First-principles data

HSE06@PBE gives orthorhombic AlNa3CSe (space group No. 46) a theoretical smallest direct gap of 1.680 eV.
DFT (PBE) gives Ti3Mo3Co7 (space group R3m) (-1.5% biaxial strain in the (11-20) plane) a theoretical band gap of 0.00 eV.
DFT (r2SCAN) gives rhombohedral InGaPAs (space group No. 160) a density of 4.969 g/cm³, a mean distance to the nearest neighbour of 2.475 Å, a lattice constant a of 4.081 Å, a lattice constant c of 20.19 Å and a mean distance from the In site to its 4 nearest neighbours of 2.565 Å.
PET-OMAD-S+D3(BJ) (machine-learned potential) predicts that trigonal AlGa3N4 (space group No. 156) has a shear modulus (Hill average) of 103.5 GPa, a Young's modulus (Hill average) of 263.5 GPa, an elastic constant C11 of 345.3 GPa, an elastic constant C12 of 137.5 GPa, an elastic constant C13 of 98.12 GPa and an elastic constant C33 of 377.0 GPa.
r2SCAN+rVV10 predicts that Cs2AgTiF6 (space group Fm-3m) (on the lattice of Rb2AgTiF6) has a net magnetic moment of 0.10 μB per atom.
PET-OMAD-S (machine-learned potential) predicts that rhombohedral Ti2ZrHfN4 (space group No. 160) (+1% equibiaxial strain in (0001)) has an energy relative to the unstrained cell of 2.523 meV/atom and a mean in-plane stress, positive in tension of 3.841 GPa.
DFT (PBEsol) gives hexagonal Al6RhCo (space group No. 187) a volume of 14.6 Å³ per atom.
DFT (PBEsol) gives tetragonal Hf2SrBaO6 (space group No. 123) (+2% (100) biaxial strain, out-of-plane dimension fixed) an energy relative to the unstrained cell of 13.83 meV/atom and a mean in-plane stress, positive in tension of 7.791 GPa.
DFT-LDA gives ScYTi2O6 (space group R32) (at 4.5 GPa) a density of states within about 0.2 eV of the Fermi level of 0.573 states/eV per atom, a spin polarisation near the Fermi level of 32.21 % and a largest spin moment on one atom of 0.461 μB.
MACE-MPA-0 (machine-learned potential) gives tetragonal SnTaSr2O6 (space group No. 123) a shear modulus (Hill average) of 64.19 GPa, a Young's modulus (Hill average) of 148.9 GPa, an elastic constant C11 of 134.3 GPa, an elastic constant C12 of 32.72 GPa, an elastic constant C13 of 27.55 GPa and an elastic constant C33 of 226.9 GPa.
rev-vdW-DF2 predicts that cubic NbTi (space group No. 221) (remark: doubtful: it includes the strain energy of another functional's geometry) has an energy relative to the Cmmm order of 31.54 meV/atom.
GFN1-xTB (tight binding) predicts that Ge7Si3 (space group R3m) (-3% biaxial strain in the (0001) plane) has an energy relative to the unstrained cell of 21.17 meV/atom and a mean in-plane stress, positive in tension of -4.935 GPa.
hybrid DFT (HSE06) gives cubic Sr4SeS3 (space group No. 221) a theoretical band gap of 3.29 eV.
DFT (r2SCAN) predicts that a 2D slab of MoReSe4 (remark: doubtful: it includes the strain energy of another functional's geometry) has a formation energy of -0.44 eV per atom.
PET-MAD-S 1.6 (machine-learned potential) predicts that BaSn2P2 (space group I4/mmm) has a volume of 29.0 Å³ per atom.
PET-OMat-S (machine-learned potential) gives orthorhombic Ti2Hf3N5 (space group No. 71) a formation energy of -1.78 eV per atom.